Computed values

[r2SCAN meta-GGA] tetragonal PbAlAg2La in I4mm, 1/1 superlattice: formation energy = -0.38 eV per atom